Compound & Symmetry & Case & Theory & Remark & Result & experimental value \\
\hline
VNbZr$_2$C$_2$N$_2$ & No. 10 & 2 + 2 superlattice & SevenNet-0 (machine-learned potential) & - & polycrystalline shear modulus in the Voigt-Reuss-Hill approximation 103.9 GPa; aggregate Young's modulus Y (VRH) 275.0 GPa; isotropic Poisson ratio (VRH) 0.323; polycrystalline longitudinal sound velocity 7.590 km s⁻¹; transverse wave speed c$_T$ in a polycrystalline solid 3.883 km s⁻¹; θ$_D$ from the mean sound velocity 575.6 K & - \\
MoSi2-type AlAu$_2$ & No. 139 & - & PET-OMat-S (machine-learned potential) & - & polycrystalline shear modulus in the Voigt-Reuss-Hill approximation 25.86 GPa; aggregate Young's modulus Y (VRH) 72.59 GPa; C$_{11}$ 139.2 GPa; C$_{12}$ 107.7 GPa; C$_{13}$ 117.1 GPa; C$_{33}$ 192.4 GPa & - \\
WTaHf$_2$Si$_2$ & No. 31 & 2 + 2 superlattice & PET-OMat-S (machine-learned potential) & - & polycrystalline shear modulus in the Voigt-Reuss-Hill approximation 101.9 GPa; aggregate Young's modulus Y (VRH) 257.8 GPa; maximum phonon frequency at Γ (simulation cell) 394.9 cm^-1; isotropic Poisson ratio (VRH) 0.265; polycrystalline longitudinal sound velocity 5.039 km s⁻¹; transverse wave speed c$_T$ in a polycrystalline solid 2.852 km s⁻¹ & - \\
Mo (molybdenum) & - & - & PET-OMAD-S (machine-learned potential) & - & polycrystalline shear modulus in the Voigt-Reuss-Hill approximation 92.32 GPa; aggregate Young's modulus Y (VRH) 247.5 GPa; C$_{11}$ 425.0 GPa; C$_{12}$ 175.3 GPa; C$_{44}$ 75.31 GPa; isotropic Poisson ratio (VRH) 0.341 & shear modulus = 117 GPa (297 K), Young's modulus = 320 GPa (bcc, 293 K), C11 = 460 GPa (single crystal, 293 K, ultrasonic), C12 = 176 GPa (bcc, single crystal, 298 K), C44 = 110 GPa (bcc), Poisson's ratio = 0.293 (bcc) \\
GaAgSeS & No. 25 & 1 + 1 superlattice & optPBE-vdW & - & polycrystalline shear modulus in the Voigt-Reuss-Hill approximation 17.00 GPa; aggregate Young's modulus Y (VRH) 46.12 GPa; maximum phonon frequency at Γ (simulation cell) 306.8 cm^-1; isotropic Poisson ratio (VRH) 0.356; polycrystalline longitudinal sound velocity 3.919 km s⁻¹; transverse wave speed c$_T$ in a polycrystalline solid 1.851 km s⁻¹ & - \\
Cu$_3$NiPt$_4$ & No. 123 & - & SevenNet-0 (machine-learned potential) & - & polycrystalline shear modulus in the Voigt-Reuss-Hill approximation 60.76 GPa; aggregate Young's modulus Y (VRH) 166.0 GPa; C$_{11}$ 255.1 GPa; C$_{12}$ 193.1 GPa; C$_{13}$ 173.5 GPa; C$_{33}$ 273.7 GPa & - \\
HfCo$_2$SiGe & No. 107 & 1 + 1 superlattice & MACE-MPA-0 (machine-learned potential) & - & polycrystalline shear modulus in the Voigt-Reuss-Hill approximation 80.45 GPa; aggregate Young's modulus Y (VRH) 207.6 GPa; maximum phonon frequency at Γ (simulation cell) 405.6 cm^-1; isotropic Poisson ratio (VRH) 0.290; polycrystalline longitudinal sound velocity 5.377 km s⁻¹; transverse wave speed c$_T$ in a polycrystalline solid 2.923 km s⁻¹ & - \\
GaCoRhMn & No. 216 & - & SevenNet-l3i5 (machine-learned potential) & - & polycrystalline shear modulus in the Voigt-Reuss-Hill approximation 22.93 GPa; aggregate Young's modulus Y (VRH) 65.55 GPa; C$_{11}$ 160.1 GPa; C$_{12}$ 152.2 GPa; C$_{44}$ 58.86 GPa; isotropic Poisson ratio (VRH) 0.429 & - \\
MgO (magnesium monoxide) & - & - & PET-OMat-S (machine-learned potential) & - & polycrystalline shear modulus in the Voigt-Reuss-Hill approximation 116.5 GPa; aggregate Young's modulus Y (VRH) 278.7 GPa; C$_{11}$ 271.5 GPa; C$_{12}$ 93.16 GPa; C$_{44}$ 139.4 GPa; isotropic Poisson ratio (VRH) 0.196 & shear modulus = 131 GPa (periclase, 298 K, VRH aggregate from single-crystal moduli), Young's modulus = 310 GPa (ceramic, typical value), C11 = 297.08 GPa (single crystal, 298 K), C12 = 95.1 GPa (293 K), C44 = 156.2 GPa (single crystal, ultrasonic), Poisson's ratio = 0.18 (rock salt, 293 K) \\
MoCrGe$_2$O$_4$ & No. 166 & 1 + 1 superlattice & PET-OMat-S (machine-learned potential) & doubtful: it relaxed to a cell whose proportions differ from the given one's by over 8% & polycrystalline shear modulus in the Voigt-Reuss-Hill approximation 37.05 GPa; aggregate Young's modulus Y (VRH) 99.68 GPa; C$_{11}$ 174.0 GPa; C$_{12}$ 82.84 GPa; C$_{13}$ 59.70 GPa; C$_{33}$ 214.6 GPa & - \\
MgCdAt4 & P2221 & 2 + 2 superlattice & PET-MAD-S 1.6 (machine-learned potential) & doubtful: it relaxed to a cell whose proportions differ from the given one's by over 8% & polycrystalline shear modulus in the Voigt-Reuss-Hill approximation 4.38 GPa; aggregate Young's modulus Y (VRH) 11.41 GPa; isotropic Poisson ratio (VRH) 0.303; polycrystalline longitudinal sound velocity 1.591 km s⁻¹; transverse wave speed c$_T$ in a polycrystalline solid 0.846 km s⁻¹; θ$_D$ from the mean sound velocity 79.59 K & - \\
ordered PbS$_{0.25}$Se$_{0.25}$Te$_{0.5}$ & No. 166 & - & PET-MAD-S 1.6 (machine-learned potential) & - & polycrystalline shear modulus in the Voigt-Reuss-Hill approximation 22.91 GPa; aggregate Young's modulus Y (VRH) 58.72 GPa; C$_{11}$ 74.05 GPa; C$_{12}$ 25.20 GPa; C$_{13}$ 35.26 GPa; C$_{33}$ 63.36 GPa & - \\